Simulation summary

infinite-layer CaFeO2 in No. 123 / rMS-RPBEl / reflectance at 589 nm 9.385 % / refractive index at 589 nm 1.732 / extinction coefficient at 589 nm 0.426 / refractive index at 193 nm 1.874 / extinction coefficient at 193 nm 0.609
BaLaTi2N5 in No. 123, uniaxially strained by +1% along [001] / r²SCAN / reflectance at 589 nm 21.34 % / refractive index at 589 nm 2.544 / extinction coefficient at 589 nm 0.614 / refractive index at 193 nm 1.957 / extinction coefficient at 193 nm 1.271
In5GaAs3Sb3 in No. 25, biaxially strained by +0.75% in the (100) plane / PBEsol / reflectance at 589 nm 41.54 % / refractive index at 589 nm 3.875 / refractive index at 193 nm 0.790 / extinction coefficient at 193 nm 2.099
Ga in No. 205 / r²SCAN / reflectance at 589 nm 90.38 % / refractive index at 589 nm 1.236 / extinction coefficient at 589 nm 6.811 / refractive index at 193 nm 0.392 / extinction coefficient at 193 nm 2.034; vs experiment: Ga (phase not stated): refractive index = 2.4 (at 633 nm, labelled ordinary ray)
Al5NAs2Sb2 in No. 8, at a pressure of 2 GPa / r²SCAN / reflectance at 589 nm 28.18 % / refractive index at 589 nm 3.245 / extinction coefficient at 589 nm 0.229 / refractive index at 193 nm 1.473 / extinction coefficient at 193 nm 2.471
RhIn in No. 12 / PBEsol / reflectance at 589 nm 52.68 % / refractive index at 589 nm 2.434 / extinction coefficient at 589 nm 2.963 / refractive index at 193 nm 1.710 / extinction coefficient at 193 nm 2.171
ordered Cd0.75Zn0.25S0.75Te0.25 in No. 38 / r²SCAN / reflectance at 589 nm 30.59 % / refractive index at 589 nm 3.400 / extinction coefficient at 589 nm 0.482 / refractive index at 193 nm 1.579 / extinction coefficient at 193 nm 2.022
Pd5PbAs in P4/mmm, -2.4% biaxial strain in the (001) plane / PBEsol / reflectance at 589 nm 64.01 % / refractive index at 589 nm 3.138 / extinction coefficient at 589 nm 4.214 / refractive index at 193 nm 1.500 / extinction coefficient at 193 nm 1.782
Hf4ZrRh in No. 123, uniaxially strained by +0.5% along [001] / PBEsol / reflectance at 589 nm 54.49 % / refractive index at 589 nm 3.235 / extinction coefficient at 589 nm 3.240 / refractive index at 193 nm 1.313 / extinction coefficient at 193 nm 2.334
TaVSi6C8 in No. 6, uniaxial ε_[100] = +3%, ε_⊥ = 0 / PBEsol / reflectance at 589 nm 31.81 % / refractive index at 589 nm 3.367 / extinction coefficient at 589 nm 0.826 / refractive index at 193 nm 2.963 / extinction coefficient at 193 nm 2.058
TaV2Ge2 in No. 127, uniaxially strained by +2% along [100] / PBEsol / reflectance at 589 nm 53.95 % / refractive index at 589 nm 3.274 / refractive index at 193 nm 2.123 / extinction coefficient at 193 nm 2.767
LiCoN in No. 31 / mBEEF / reflectance at 589 nm 49.46 % / refractive index at 589 nm 3.334 / extinction coefficient at 589 nm 2.757 / refractive index at 193 nm 1.687 / extinction coefficient at 193 nm 1.466
Ni2AgCu2In in No. 187 / PBEsol / reflectance at 589 nm 56.75 % / refractive index at 589 nm 2.220 / extinction coefficient at 589 nm 3.188 / refractive index at 193 nm 1.173 / extinction coefficient at 193 nm 1.938
PdPtCu2O4 in No. 10, uniaxially strained by -3% along [001] / r²SCAN (remark: doubtful) / reflectance at 589 nm 67.83 % / refractive index at 589 nm 1.270 / extinction coefficient at 589 nm 3.263
Co2PdGeSi2 in No. 123 / optB86b-vdW / reflectance at 589 nm 53.44 % / refractive index at 589 nm 2.397 / extinction coefficient at 589 nm 3.009 / refractive index at 193 nm 1.889 / extinction coefficient at 193 nm 2.875
orthorhombic CV2, at a pressure of 10 GPa / r²SCAN (remark: doubtful: two programs disagree under PBEsol) / reflectance at 589 nm 57.07 % / refractive index at 589 nm 3.831 / extinction coefficient at 589 nm 3.515
TiMoTaC3 in No. 12 / MS-PBEl / reflectance at 589 nm 41.63 % / refractive index at 589 nm 2.619 / extinction coefficient at 589 nm 2.203 / refractive index at 193 nm 2.006 / extinction coefficient at 193 nm 2.457
cubic antiperovskite Ca3GeO, at a pressure of 2 GPa / PBEsol / reflectance at 589 nm 37.49 % / refractive index at 589 nm 3.296 / extinction coefficient at 589 nm 1.624 / refractive index at 193 nm 1.176 / extinction coefficient at 193 nm 1.446
BaLuCuAlO5 in No. 99 / MVS / reflectance at 589 nm 5.726 % / refractive index at 589 nm 1.605 / extinction coefficient at 589 nm 0.156 / refractive index at 193 nm 2.245 / extinction coefficient at 193 nm 0.352
Nb3MoRu2 in No. 123, uniaxially strained by -1.5% along [001] / MS0 / reflectance at 589 nm 63.17 % / refractive index at 589 nm 4.405 / extinction coefficient at 589 nm 4.316 / refractive index at 193 nm 0.996 / extinction coefficient at 193 nm 3.186
CrSn4C5 in No. 156 / r²SCAN / reflectance at 589 nm 29.73 % / refractive index at 589 nm 3.285 / extinction coefficient at 589 nm 0.581 / refractive index at 193 nm 2.306 / extinction coefficient at 193 nm 2.159
Ba2CuO3 in No. 71 / PBEsol / reflectance at 589 nm 16.62 % / refractive index at 589 nm 2.266 / extinction coefficient at 589 nm 0.451 / refractive index at 193 nm 2.195 / extinction coefficient at 193 nm 0.702
GaSb3S3Te3 in No. 6, uniaxial ε_[010] = -1.5%, ε_⊥ = 0 / r2SCAN+rVV10 / reflectance at 589 nm 54.27 % / refractive index at 589 nm 4.608 / extinction coefficient at 589 nm 2.976 / refractive index at 193 nm 1.208 / extinction coefficient at 193 nm 1.732
HfTiP in P-62m, +1% uniaxial strain along [11-20] / LAK / reflectance at 589 nm 61.05 % / refractive index at 589 nm 2.994 / extinction coefficient at 589 nm 3.846 / refractive index at 193 nm 2.318 / extinction coefficient at 193 nm 1.945